Relaxed structures from a DFT study of these cases:
- B on Si's site with added H near the interface of SiO2 on Si(001) (model 3)
- B on Si's site near the interface of SiO2 on Si(001) (model 3)

They can include metastable forms and reference structures, such as a clean host or a free molecule. Learned potentials proposed many of the starting structures, and made any amorphous part.

A periodic cell (BH6O69Si132, charge -1), relaxed in r2SCAN:
208
Lattice="10.8886 0 0 0 10.8886 0 0.5359 0.1607 30.0152" pbc="T T T"
O 8.324 2.705 0.238
O 2.822 8.189 0.151
Si 4.389 4.101 0.64
Si 1.668 7.101 0.619
Si 3.941 9.309 0.634
Si 1.302 1.264 0.714
Si 9.149 9.093 0.743
Si 7.252 1.565 0.774
Si 9.441 3.768 0.836
Si 7.458 7.375 0.769
Si 2.815 5.402 1.857
Si 5.582 8.2 1.947
Si 2.842 0.027 1.979
Si 8.328 5.512 1.967
Si 0.095 8.203 1.974
Si 5.673 2.764 2.055
Si 8.299 10.839 2.09
Si 0.047 2.597 2.168
Si 4.232 1.379 3.338
Si 1.484 4.072 3.322
Si 4.221 6.753 3.266
Si 6.982 4.157 3.397
Si 9.716 6.783 3.38
Si 1.458 9.562 3.353
Si 6.843 9.559 3.41
Si 9.628 1.256 3.517
Si 2.85 8.141 4.641
Si 2.852 2.729 4.697
Si 0.158 5.419 4.739
Si 5.553 5.457 4.724
Si 8.278 8.16 4.694
Si 5.534 0.03 4.771
Si 8.288 2.728 4.758
Si 0.14 10.838 4.819
Si 1.496 1.367 6.094
Si 6.913 1.384 6.116
Si 4.2 4.086 6.081
Si 9.673 4.065 6.101
Si 1.513 6.802 6.069
Si 6.923 6.814 6.077
Si 4.173 9.504 6.066
Si 9.625 9.489 6.116
Si 8.283 5.432 7.423
Si 11.009 8.132 7.438
Si 5.556 8.168 7.436
Si 2.829 10.869 7.436
Si 5.552 2.736 7.457
Si 11.017 2.705 7.469
Si 2.852 5.446 7.455
Si 8.278 10.889 7.461
Si 4.19 1.351 8.78
Si 9.642 1.353 8.841
Si 1.49 4.069 8.814
Si 6.929 4.088 8.811
Si 4.215 6.805 8.828
Si 9.647 6.774 8.79
Si 1.465 9.508 8.8
Si 6.904 9.529 8.813
Si 8.277 8.136 10.135
Si 2.86 2.702 10.162
Si 8.265 2.728 10.192
Si 5.581 5.437 10.188
Si 10.994 5.416 10.152
Si 2.831 8.17 10.177
Si 5.53 10.904 10.152
Si 11.007 10.856 10.178
Si 1.505 1.334 11.515
Si 6.85 1.381 11.528
Si 4.23 4.044 11.535
Si 1.471 6.764 11.498
Si 9.629 9.476 11.504
Si 4.172 9.573 11.539
Si 9.633 4.099 11.55
Si 6.933 6.811 11.551
Si 11.028 2.699 12.823
Si 2.872 5.424 12.844
Si 5.546 8.209 12.847
Si 8.187 10.824 12.782
Si 10.967 8.073 12.856
Si 5.543 2.725 12.995
Si 8.286 5.455 12.951
Si 2.834 10.912 12.967
Si 9.578 1.303 14.025
Si 1.528 4.035 14.186
Si 4.227 6.824 14.184
Si 1.449 9.419 14.178
Si 6.895 4.148 14.35
Si 6.892 9.516 14.262
Si 4.187 1.361 14.433
Si 9.625 6.824 14.358
Si 10.819 10.721 15.353
Si 8.349 2.673 15.468
Si 11.062 5.369 15.537
Si 2.845 8.129 15.569
Si 3.013 2.982 15.724
Si 5.748 5.82 15.659
Si 8.114 8.121 15.706
Si 5.575 10.829 15.736
O 0.967 0.836 16.141
B 6.641 7.261 16.664
Si 10.048 3.656 16.751
Si 4.156 4.67 16.831
Si 7.243 1.191 16.894
Si 1.713 6.535 16.867
Si 9.293 9.76 16.86
Si 4.308 9.264 17.005
Si 0.758 2.021 17.219
O 2.277 2.611 17.202
O 8.325 10.966 17.446
O 2.94 5.609 17.457
H 3.398 10.172 17.81
O 4.862 3.98 18.14
H 9.598 4.073 18.101
O 6.779 2.118 18.179
O 0.902 7.119 18.17
O 10.02 9.128 18.202
O 6.657 7.214 18.359
O 11.148 1.283 18.572
Si 6.231 3.495 18.814
O 7.343 4.7 18.763
O 9.244 6.662 18.765
Si 10.483 7.733 18.867
Si 5.389 8.302 18.867
Si 7.764 6.195 19.19
O 6.104 9.707 19.431
Si 10.883 1.234 20.145
O 5.865 3.213 20.358
O 10.898 8.074 20.404
O 9.297 1.201 20.547
O 4.709 0.838 20.692
O 0.626 10.726 20.7
O 0.67 2.558 20.754
O 7.704 6.344 20.798
Si 5.663 10.433 20.822
O 3.275 2.972 20.998
Si 4.651 7.737 21.112
Si 4.754 2.382 21.186
O 3.121 7.205 21.335
Si 10.843 9.396 21.336
O 1.608 4.948 21.409
O 7.001 10.98 21.53
Si 1.807 3.329 21.584
O 9.273 9.697 21.628
Si 8.585 0.273 21.675
O 4.853 9.283 21.656
O 5.55 6.783 22.087
Si 2.406 6.074 22.253
Si 7.021 6.152 22.261
O 5.25 2.524 22.727
O 6.982 4.591 22.7
O 0.714 9.138 22.731
O 8.84 0.944 23.119
O 1.598 2.823 23.102
O 3.536 5.251 23.08
O 1.463 6.742 23.378
O 7.793 6.986 23.41
Si 6.209 3.484 23.609
H 2.022 3.284 23.833
Si 0.726 8.066 23.928
O 7.226 2.546 24.442
O 10.129 7.657 24.354
Si 8.12 1.199 24.533
Si 3.929 5.116 24.632
O 5.313 4.295 24.688
Si 8.653 7.208 24.761
O 7.21 10.792 24.934
O 1.463 8.694 25.204
O 2.717 4.251 25.292
O 4.087 6.564 25.315
O 9.314 1.432 25.595
O 8.718 5.794 25.563
O 8.035 8.381 25.704
O 5.496 8.796 25.72
Si 6.927 9.544 25.938
H 2.9 10.641 25.926
O 0.762 2.701 26.168
Si 4.577 7.645 26.417
Si 2.195 9.457 26.426
Si 2.042 3.584 26.604
Si 10.176 2.234 26.69
O 9.374 3.604 27.043
Si 8.983 5.181 27.039
O 3.28 8.393 27.039
O 3.146 2.633 27.295
O 5.331 4.138 27.427
O 6.944 10.172 27.436
O 5.42 6.817 27.535
O 1.103 9.933 27.526
O 1.649 4.787 27.598
O 5.374 1.429 27.735
O 10.202 6.034 27.712
O 10.405 1.188 27.911
O 7.624 5.356 27.884
Si 4.584 2.813 28.007
Si 6.035 5.435 28.124
Si 6.156 0.221 28.498
Si 0.596 5.526 28.574
Si 11.057 10.739 28.578
O 9.936 9.726 29.175
O 1.391 6.728 29.297
H 7.7 7.311 29.35
O 5.102 10.18 29.302
O 7.216 0.929 29.479
O 4.408 3.107 29.59
O 10.924 4.438 29.618
H 2.342 2.362 29.72
O 5.75 5.353 29.721
O 1.011 0.281 29.883

A periodic cell (BH6O69Si132, charge +1), relaxed in r2SCAN:
208
Lattice="10.8886 0 0 0 10.8886 0 0.5359 0.1607 30.0152" pbc="T T T"
O 2.823 8.244 0.153
O 8.303 2.757 0.269
Si 4.398 4.086 0.578
Si 1.684 7.133 0.578
Si 3.946 9.364 0.606
Si 1.295 1.297 0.655
Si 7.447 7.41 0.746
Si 9.155 9.117 0.704
Si 7.251 1.594 0.776
Si 9.392 3.828 0.893
Si 2.83 5.424 1.812
Si 5.579 8.246 1.929
Si 2.832 0.08 1.956
Si 8.269 5.565 2.006
Si 0.089 8.226 1.952
Si 0.047 2.623 2.145
Si 5.648 2.783 2.054
Si 8.316 10.865 2.075
Si 4.203 6.798 3.225
Si 4.206 1.421 3.328
Si 1.474 4.121 3.28
Si 1.438 9.612 3.313
Si 6.923 4.207 3.397
Si 9.692 6.838 3.371
Si 6.837 9.61 3.384
Si 9.618 1.306 3.495
Si 2.834 8.193 4.607
Si 2.832 2.787 4.683
Si 8.267 2.782 4.737
Si 0.147 5.468 4.71
Si 5.516 5.524 4.726
Si 8.261 8.221 4.689
Si 5.523 0.081 4.751
Si 0.13 10.886 4.805
Si 1.486 6.869 6.033
Si 4.148 9.566 6.027
Si 1.466 1.438 6.071
Si 6.887 1.45 6.089
Si 9.646 4.135 6.067
Si 4.162 4.158 6.067
Si 6.885 6.892 6.064
Si 9.598 9.562 6.098
Si 2.815 0.046 7.409
Si 8.254 0.079 7.447
Si 5.535 2.808 7.44
Si 2.817 5.522 7.441
Si 8.257 5.508 7.395
Si 10.992 8.201 7.416
Si 5.516 8.254 7.435
Si 10.986 2.781 7.452
Si 4.15 1.441 8.747
Si 9.598 1.449 8.818
Si 1.443 4.165 8.79
Si 6.89 4.189 8.779
Si 4.152 6.904 8.81
Si 9.602 6.866 8.753
Si 1.428 9.607 8.762
Si 6.857 9.639 8.794
Si 10.983 0.069 10.148
Si 2.823 2.791 10.128
Si 10.946 5.513 10.131
Si 8.243 8.24 10.095
Si 5.499 0.13 10.161
Si 8.23 2.834 10.177
Si 5.538 5.542 10.152
Si 2.766 8.268 10.172
Si 1.457 1.452 11.485
Si 6.799 1.543 11.529
Si 4.178 4.159 11.483
Si 9.593 4.204 11.536
Si 1.365 6.89 11.493
Si 6.886 6.929 11.495
Si 9.585 9.592 11.454
Si 4.101 9.695 11.503
Si 8.197 0.093 12.727
Si 10.994 2.805 12.825
Si 2.779 5.51 12.772
Si 5.513 8.326 12.802
Si 2.781 0.148 12.942
Si 8.236 5.585 12.905
Si 10.858 8.202 12.882
Si 5.491 2.909 13.003
Si 9.535 1.446 14.047
Si 4.09 6.945 14.046
Si 1.358 9.58 14.147
Si 6.838 9.738 14.141
Si 1.44 4.194 14.182
Si 4.114 1.532 14.383
Si 6.843 4.377 14.356
Si 9.455 6.965 14.382
Si 2.792 8.274 15.449
Si 10.751 10.835 15.414
Si 8.31 2.855 15.458
Si 10.963 5.522 15.544
Si 5.562 0.165 15.629
Si 5.627 6.075 15.611
Si 2.949 3.136 15.703
Si 7.908 8.32 15.708
O 0.893 0.911 16.244
Si 4.659 9.115 16.613
B 6.214 7.708 16.664
Si 10.012 3.776 16.787
Si 4.107 4.832 16.825
Si 1.674 6.712 16.805
Si 7.216 1.363 16.878
Si 9.201 9.848 16.919
O 2.248 2.742 17.174
Si 0.74 2.132 17.297
O 8.29 0.242 17.418
O 2.853 5.733 17.382
H 4.133 9.441 17.966
O 6.745 2.293 18.13
O 4.887 4.171 18.079
H 9.508 4.193 18.11
O 0.889 7.365 18.06
O 9.853 9.166 18.265
O 0.351 1.468 18.707
Si 6.293 7.824 18.699
Si 6.211 3.651 18.842
O 7.333 4.828 18.886
O 9.373 6.622 18.915
Si 10.486 7.806 18.91
O 6.402 9.411 19.242
O 4.925 7.249 19.447
Si 7.883 6.261 19.5
Si 10.912 1.201 20.256
O 5.755 3.242 20.322
O 4.985 0.686 20.393
O 11.024 8.111 20.399
O 9.309 1.046 20.517
Si 5.815 10.186 20.568
O 0.724 10.699 20.728
O 3.28 2.574 21.004
Si 4.606 7.522 21.02
Si 4.836 2.155 21.094
O 0.604 2.446 21.081
O 8.031 6.077 21.116
O 3.089 7.072 21.346
O 4.851 9.107 21.314
Si 10.989 9.368 21.412
O 1.75 4.719 21.464
O 7.082 10.643 21.455
Si 8.616 0.131 21.677
Si 1.929 3.112 21.713
O 9.432 9.631 21.768
O 5.626 6.668 21.932
Si 2.433 5.928 22.288
Si 7.023 6.014 22.388
O 5.382 2.234 22.624
O 0.884 9.047 22.78
O 6.85 4.479 22.866
O 8.767 0.943 23.059
O 3.63 5.238 23.118
O 2.057 2.696 23.273
O 1.406 6.57 23.353
Si 6.121 3.259 23.647
O 7.589 6.914 23.608
H 1.282 2.694 23.84
Si 0.71 7.911 23.918
O 10.05 7.591 24.183
Si 8.155 1.135 24.531
O 7.177 2.413 24.534
O 5.088 3.893 24.719
Si 3.951 5.031 24.671
Si 8.646 7.136 24.8
O 7.364 10.676 24.972
O 4.422 6.455 25.279
O 1.362 8.422 25.294
O 9.416 1.436 25.504
O 2.629 4.541 25.451
O 8.802 5.705 25.563
O 8.138 8.287 25.839
O 5.593 8.781 25.773
H 2.853 10.425 25.759
Si 7.041 9.475 26.005
O 0.825 2.706 26.091
Si 4.708 7.574 26.404
Si 2.203 9.269 26.384
Si 10.255 2.203 26.636
Si 2.082 3.596 26.617
Si 9.072 5.125 27.04
O 3.339 8.243 26.97
O 9.452 3.544 27.082
O 3.255 2.629 27.162
O 5.454 4.143 27.413
O 1.202 9.828 27.549
O 7.035 10.15 27.491
O 10.312 5.997 27.648
O 5.532 6.819 27.594
O 5.459 1.433 27.692
O 10.511 1.127 27.829
O 1.667 4.568 27.834
Si 4.662 2.819 27.924
O 7.743 5.339 27.932
Si 6.149 5.425 28.135
Si 6.204 0.228 28.48
Si 11.135 10.686 28.529
Si 0.635 5.52 28.606
O 9.975 9.72 29.147
O 1.451 6.762 29.246
H 7.692 7.328 29.332
O 5.111 10.222 29.285
O 7.229 0.944 29.501
O 4.424 3.111 29.516
H 2.327 2.403 29.665
O 5.834 5.324 29.735
O 10.858 4.617 29.752
O 1.049 0.268 29.856

A periodic cell (BH6O69Si132, net moment 1 μB), relaxed in r2SCAN:
208
Lattice="10.8886 0 0 0 10.8886 0 0.5359 0.1607 30.0152" pbc="T T T"
O 8.304 2.717 0.248
O 2.812 8.203 0.158
Si 4.375 4.066 0.599
Si 1.669 7.103 0.612
Si 3.938 9.321 0.622
Si 1.279 1.265 0.68
Si 9.142 9.081 0.728
Si 7.243 1.561 0.763
Si 7.435 7.381 0.762
Si 9.417 3.778 0.853
Si 2.813 5.395 1.832
Si 5.566 8.211 1.946
Si 2.822 0.041 1.96
Si 5.642 2.749 2.042
Si 8.291 5.523 1.97
Si 0.078 8.198 1.97
Si 8.295 10.838 2.075
Si 10.922 2.597 2.16
Si 4.193 6.765 3.248
Si 4.197 1.39 3.332
Si 1.461 4.09 3.304
Si 1.429 9.582 3.333
Si 6.933 4.171 3.381
Si 9.68 6.799 3.378
Si 6.822 9.581 3.398
Si 9.604 1.269 3.505
Si 2.818 8.159 4.619
Si 8.254 2.748 4.737
Si 2.822 2.752 4.69
Si 0.129 5.437 4.725
Si 5.518 5.481 4.718
Si 8.245 8.185 4.691
Si 5.505 0.05 4.76
Si 0.112 10.856 4.811
Si 4.132 9.53 6.043
Si 1.455 1.4 6.083
Si 6.875 1.418 6.1
Si 4.16 4.121 6.075
Si 9.63 4.094 6.081
Si 1.473 6.836 6.052
Si 6.872 6.852 6.073
Si 9.585 9.522 6.109
Si 2.808 5.485 7.445
Si 8.239 5.466 7.403
Si 5.499 8.213 7.441
Si 10.971 8.167 7.428
Si 2.794 10.898 7.417
Si 8.238 0.041 7.452
Si 10.971 2.74 7.459
Si 5.52 2.773 7.45
Si 4.138 1.396 8.755
Si 9.586 1.405 8.835
Si 1.434 4.12 8.797
Si 6.88 4.146 8.802
Si 9.589 6.818 8.765
Si 4.141 6.862 8.829
Si 1.412 9.566 8.783
Si 6.843 9.595 8.802
Si 2.807 2.744 10.132
Si 10.928 5.461 10.135
Si 8.222 8.193 10.098
Si 5.479 0.09 10.161
Si 8.221 2.791 10.196
Si 5.525 5.501 10.17
Si 2.745 8.227 10.184
Si 10.963 10.918 10.17
Si 1.447 1.414 11.51
Si 6.788 1.487 11.543
Si 4.164 4.103 11.493
Si 1.345 6.83 11.502
Si 6.883 6.883 11.521
Si 9.558 9.538 11.466
Si 4.095 9.648 11.515
Si 9.592 4.154 11.566
Si 8.163 10.917 12.743
Si 2.759 5.45 12.771
Si 5.498 8.29 12.805
Si 10.99 2.764 12.867
Si 8.232 5.538 12.933
Si 10.815 8.13 12.882
Si 2.769 0.102 12.953
Si 5.481 2.863 13.012
Si 4.098 6.87 14.028
Si 9.516 1.371 14.051
Si 1.327 9.507 14.115
Si 1.45 4.16 14.234
Si 6.819 9.672 14.188
Si 4.116 1.486 14.4
Si 6.845 4.318 14.382
Si 9.436 6.908 14.439
Si 2.76 8.193 15.388
Si 10.738 10.753 15.398
Si 8.301 2.779 15.473
Si 10.974 5.492 15.616
Si 5.611 6.041 15.611
Si 5.547 0.126 15.672
Si 2.978 3.085 15.746
Si 7.85 8.26 15.775
O 0.934 0.865 16.125
Si 4.55 9.089 16.572
B 6.086 7.691 16.744
Si 10.027 3.69 16.776
Si 1.731 6.67 16.849
Si 7.239 1.294 16.929
Si 4.166 4.777 16.871
Si 9.208 9.757 16.958
Si 0.748 2.036 17.227
O 2.26 2.651 17.201
O 2.918 5.69 17.43
O 8.315 0.167 17.468
H 3.945 9.35 17.914
H 9.547 4.019 18.132
O 5.006 4.205 18.143
O 1.072 7.409 18.135
O 6.808 2.262 18.18
O 9.874 9.014 18.265
O 11.179 1.258 18.564
Si 6.085 8.013 18.773
Si 6.319 3.634 18.897
O 7.47 4.796 18.967
Si 10.632 7.756 18.975
O 9.735 6.391 19.071
O 6.138 9.67 19.098
O 7.485 7.448 19.419
Si 8.253 6.059 19.665
Si 10.945 1.295 20.154
O 5.855 3.223 20.379
O 11.112 8.226 20.449
O 4.8 0.751 20.512
O 9.362 1.245 20.525
Si 5.762 10.331 20.543
O 0.714 2.663 20.658
Si 4.889 7.571 20.837
O 0.741 10.853 20.793
O 3.315 2.825 21.017
Si 4.808 2.251 21.148
O 3.354 7.104 21.166
O 1.777 4.95 21.331
O 8.333 5.79 21.26
O 7.092 10.889 21.254
O 5.066 9.121 21.388
Si 10.974 9.51 21.422
Si 1.873 3.335 21.547
Si 8.613 0.291 21.61
O 5.847 6.571 21.711
O 9.393 9.764 21.665
Si 2.573 6.089 22.152
Si 7.168 5.931 22.382
O 5.318 2.286 22.692
O 0.778 9.23 22.847
O 8.692 1.015 23.047
O 6.891 4.449 22.958
O 1.577 2.862 23.06
O 3.657 5.287 23.062
O 1.596 6.814 23.213
O 7.648 6.91 23.583
Si 6.102 3.267 23.719
H 1.853 3.391 23.815
Si 0.753 8.005 23.896
O 10.137 7.507 24.184
Si 8.114 1.126 24.54
O 7.101 2.379 24.624
Si 3.893 5.049 24.631
O 5.064 3.957 24.751
Si 8.7 7.123 24.787
O 7.338 10.64 24.93
O 2.541 4.383 25.256
O 4.232 6.452 25.34
O 1.391 8.477 25.294
O 9.371 1.404 25.52
O 8.804 5.7 25.572
O 5.612 8.696 25.736
O 8.183 8.297 25.799
H 2.843 10.497 25.802
Si 7.038 9.441 25.974
O 0.786 2.669 26.176
Si 4.664 7.57 26.425
Si 2.199 9.327 26.408
Si 2.049 3.585 26.58
Si 10.2 2.175 26.661
O 3.347 8.321 27.004
O 3.245 2.662 27.142
O 9.395 3.526 27.079
Si 9.046 5.113 27.053
O 5.468 4.104 27.427
O 6.993 10.129 27.453
O 5.484 6.784 27.59
O 1.172 9.853 27.558
O 5.4 1.395 27.711
O 1.71 4.691 27.701
O 10.278 5.976 27.684
O 10.423 1.098 27.858
Si 4.64 2.803 27.939
O 7.716 5.351 27.932
Si 6.123 5.404 28.149
Si 6.181 0.194 28.478
Si 0.639 5.495 28.593
Si 11.085 10.674 28.555
O 9.953 9.675 29.162
O 1.414 6.728 29.288
H 7.669 7.327 29.345
O 5.115 10.17 29.294
O 7.223 0.918 29.474
O 4.385 3.108 29.52
H 2.313 2.358 29.675
O 10.921 4.47 29.674
O 5.806 5.307 29.744
O 0.996 0.26 29.879

A periodic cell (BH6O69Si132, charge -1), relaxed in r2SCAN:
208
Lattice="10.8886 0 0 0 10.8886 0 0.5359 0.1607 30.0152" pbc="T T T"
O 2.793 8.227 0.138
O 8.279 2.741 0.248
Si 4.387 4.076 0.612
Si 1.656 7.119 0.597
Si 3.914 9.349 0.612
Si 1.256 1.309 0.665
Si 9.14 9.099 0.738
Si 7.232 1.577 0.779
Si 7.426 7.408 0.766
Si 9.379 3.804 0.877
Si 2.813 5.421 1.817
Si 2.796 0.074 1.944
Si 5.552 8.25 1.934
Si 8.27 5.555 1.987
Si 0.078 8.217 1.969
Si 5.64 2.768 2.061
Si 8.299 10.865 2.079
Si 10.903 2.626 2.16
Si 4.186 6.801 3.241
Si 4.178 1.418 3.33
Si 1.453 4.124 3.293
Si 1.42 9.614 3.331
Si 6.921 4.204 3.398
Si 9.672 6.832 3.382
Si 6.814 9.617 3.391
Si 9.597 1.302 3.517
Si 2.819 8.202 4.614
Si 2.815 2.796 4.683
Si 8.255 2.79 4.743
Si 0.132 5.477 4.721
Si 5.509 5.527 4.72
Si 8.242 8.23 4.685
Si 5.502 0.09 4.753
Si 0.112 10.896 4.813
Si 1.474 6.88 6.048
Si 4.137 9.574 6.042
Si 1.457 1.445 6.081
Si 6.87 1.463 6.098
Si 9.636 4.139 6.083
Si 4.154 4.166 6.072
Si 6.875 6.901 6.069
Si 9.583 9.565 6.109
Si 2.805 0.066 7.409
Si 8.24 0.094 7.447
Si 5.521 2.831 7.441
Si 2.81 5.539 7.444
Si 8.251 5.527 7.396
Si 10.976 8.217 7.423
Si 5.51 8.267 7.439
Si 10.982 2.794 7.458
Si 4.151 1.452 8.753
Si 9.596 1.458 8.827
Si 1.444 4.175 8.804
Si 6.889 4.208 8.786
Si 4.152 6.917 8.824
Si 9.604 6.87 8.771
Si 1.429 9.617 8.771
Si 6.856 9.65 8.807
Si 10.986 0.088 10.15
Si 2.829 2.811 10.134
Si 10.947 5.523 10.148
Si 8.241 8.252 10.101
Si 5.491 0.157 10.153
Si 8.235 2.867 10.169
Si 5.543 5.567 10.162
Si 2.765 8.291 10.176
Si 1.468 1.468 11.498
Si 6.811 1.57 11.516
Si 4.186 4.18 11.497
Si 1.383 6.893 11.51
Si 6.898 6.944 11.523
Si 9.597 9.599 11.455
Si 4.122 9.703 11.513
Si 9.603 4.209 11.566
Si 8.205 0.129 12.684
Si 2.806 5.535 12.799
Si 5.519 8.359 12.81
Si 2.789 0.162 12.944
Si 11.018 2.826 12.852
Si 8.242 5.598 12.935
Si 10.856 8.199 12.883
Si 5.515 2.947 13.005
Si 9.558 1.423 14.034
Si 4.169 6.936 14.085
Si 1.373 9.562 14.135
Si 6.889 9.773 14.122
Si 1.484 4.208 14.223
Si 4.132 1.572 14.364
Si 6.87 4.393 14.413
Si 9.472 6.969 14.418
Si 2.812 8.269 15.437
Si 10.776 10.821 15.402
Si 8.363 2.845 15.455
Si 5.605 0.231 15.586
Si 11.004 5.544 15.592
Si 3.02 3.159 15.741
Si 5.652 6.113 15.718
Si 7.914 8.382 15.691
O 0.968 0.956 16.101
Si 4.656 9.212 16.518
B 6.207 7.851 16.703
Si 10.071 3.749 16.789
Si 1.742 6.715 16.844
Si 7.276 1.368 16.882
Si 4.179 4.834 16.896
Si 9.24 9.831 16.934
Si 0.801 2.091 17.24
O 2.308 2.703 17.2
O 2.892 5.712 17.439
O 8.292 0.201 17.471
H 4.149 9.567 17.884
O 6.831 2.334 18.127
H 9.547 4.098 18.126
O 1.006 7.41 18.117
O 4.933 4.178 18.189
O 9.843 9.061 18.27
O 0.396 1.263 18.572
Si 6.116 8.171 18.7
Si 6.288 3.661 18.888
O 7.39 4.871 18.967
Si 10.575 7.774 18.956
O 9.628 6.445 19.07
O 4.839 7.356 19.412
O 7.396 7.542 19.533
Si 8.153 6.13 19.687
Si 11.017 1.21 20.155
Si 5.807 10.115 20.317
O 4.941 0.639 20.402
O 5.892 3.166 20.369
O 11.082 8.18 20.441
O 9.429 1.124 20.485
O 0.745 2.556 20.758
O 0.82 10.764 20.787
O 3.366 2.657 20.979
Si 4.703 7.521 21.019
O 7.22 10.602 20.961
Si 4.883 2.116 21.086
O 8.229 5.809 21.279
O 1.828 4.818 21.379
O 5.06 9.071 21.372
Si 11.049 9.438 21.448
Si 8.625 0.175 21.531
O 3.183 7.162 21.455
Si 1.966 3.201 21.579
O 5.716 6.518 21.797
O 9.504 9.739 21.811
Si 2.472 5.984 22.286
Si 7.072 5.904 22.412
O 5.368 2.17 22.648
O 0.905 9.074 22.833
O 8.485 0.98 22.925
O 6.832 4.411 22.98
O 1.775 2.724 23.112
O 3.619 5.229 23.144
O 1.402 6.574 23.344
O 7.547 6.881 23.62
Si 6.074 3.183 23.701
H 1.909 3.323 23.852
Si 0.693 7.903 23.925
O 10.025 7.578 24.161
Si 8.087 1.084 24.474
O 7.082 2.334 24.638
O 5.015 3.822 24.749
Si 3.903 4.977 24.695
Si 8.628 7.106 24.792
O 7.362 10.593 24.937
O 2.537 4.374 25.339
O 1.324 8.363 25.333
O 9.411 1.398 25.366
O 4.31 6.377 25.381
O 8.801 5.671 25.541
H 2.801 10.39 25.738
O 5.571 8.708 25.759
O 8.119 8.239 25.852
Si 7.014 9.425 25.998
O 0.787 2.636 26.185
Si 4.668 7.543 26.444
Si 2.161 9.248 26.399
Si 10.178 2.132 26.58
Si 2.039 3.546 26.634
O 9.366 3.477 27.011
Si 9.043 5.071 27.016
O 3.316 8.249 26.997
O 3.237 2.618 27.184
O 5.424 4.135 27.423
O 6.985 10.132 27.465
O 10.288 5.926 27.634
O 5.509 6.806 27.626
O 1.165 9.824 27.552
O 5.436 1.422 27.703
O 10.348 1.026 27.757
O 1.703 4.631 27.774
O 7.719 5.317 27.906
Si 4.644 2.808 27.951
Si 6.132 5.405 28.156
Si 6.178 0.208 28.486
Si 11.065 10.669 28.521
Si 0.621 5.489 28.602
O 9.955 9.674 29.166
O 1.391 6.74 29.272
H 7.681 7.338 29.345
O 5.083 10.198 29.277
O 7.213 0.915 29.498
O 4.412 3.105 29.534
H 2.311 2.432 29.701
O 10.869 4.509 29.695
O 0.979 0.342 29.804
O 5.837 5.299 29.75
